formula	symmetry	functional	remark	formation energy from the elements [eV/atom]
Hf$_{2}$Zr$_{2}$GaSi	#5	HSE06 hybrid DFT	-	-0.66
YIrGe	Pnma	MACE-MPA-0 (machine-learned potential)	-	-0.95
RuY₂F₂	I4/mmm	DFT (PBEsol)	-	-2.27
Bi₂CuY	P4/nmm	BLYP	doubtful: it includes the strain energy of another functional's geometry	-0.27
Rh3Si	I4/mcm	MACE-MPA-0 (machine-learned potential)	-	-0.50
Ca$_{8}$Mg$_{2}$Rh	#12	DFT-LDA	doubtful: it includes the strain energy of another functional's geometry	-0.10
BiSb$_{3}$S$_{2}$Se$_{4}$	#6	rVV10	-	-0.34
BaCoSi	P4/nmm	DFT (PBEsol)	-	-0.49